diamond cubic Si, sulfur–tin complex (SSi–SnSi), charge +1, spin 1/2, about C3v symmetry, nucleus: Si with 4 Si at 2.36 Å, 5.86 Å from the atom with the most spin, mean of 6 alike by HSE (remark: probably depends on the cell's size; the isotropic part lacks core polarization) -> eigenvalue of A(²⁹Si) closest to zero -15.0 MHz, intermediate-magnitude principal value of the ²⁹Si hyperfine tensor -15.2 MHz, ²⁹Si A-tensor eigenvalue of greatest magnitude -16.6 MHz
alpha-quartz SiO2 (No. 154), tin–zirconium complex (SnSi–ZrSi), charge +1, spin 1/2, about C1 symmetry, nucleus: Si with 4 O at 1.61 to 1.62 Å, 4.73 Å from the atom with the most spin by HSE (remark: the isotropic part lacks core polarization) -> eigenvalue of A(²⁹Si) closest to zero 0.50 MHz, intermediate-magnitude principal value of the ²⁹Si hyperfine tensor 0.78 MHz, ²⁹Si A-tensor eigenvalue of greatest magnitude 0.81 MHz
4H-SiC, carbon-on-silicon antisite defect complexed with vanadium on the silicon site, 4H polytype, charge -1, spin 1, on the quasi-cubic site of Si and the quasi-cubic site of Si, about C1 symmetry, nucleus: Si with 4 C at 1.88 to 1.92 Å, 3.03 Å from the atom with the most spin by HSE (remark: the isotropic part lacks core polarization) -> eigenvalue of A(²⁹Si) closest to zero -14.1 MHz, intermediate-magnitude principal value of the ²⁹Si hyperfine tensor -14.5 MHz, ²⁹Si A-tensor eigenvalue of greatest magnitude -16.6 MHz
β-Si3N4 (P63/m), interstitial Rh, charge +2, spin 1/2, about Ci symmetry, nucleus: Si with 4 N at 1.70 to 1.78 Å, 2.84 Å from the atom with the most spin, mean of 2 alike by HSE (remark: the isotropic part lacks core polarization) -> eigenvalue of A(²⁹Si) closest to zero 1.83 MHz, intermediate-magnitude principal value of the ²⁹Si hyperfine tensor 3.44 MHz, ²⁹Si A-tensor eigenvalue of greatest magnitude 3.60 MHz
Si2N2O (Cmc21), N on O's site next to O on N's site, charge +1, spin 1/2, about C1 symmetry, nucleus: Si with 4 N at 1.70 to 1.72 Å, 1.7 Å from the atom with the most spin by HSE (remark: the isotropic part lacks core polarization) -> eigenvalue of A(²⁹Si) closest to zero 27.8 MHz, intermediate-magnitude principal value of the ²⁹Si hyperfine tensor 29.9 MHz, ²⁹Si A-tensor eigenvalue of greatest magnitude 31.2 MHz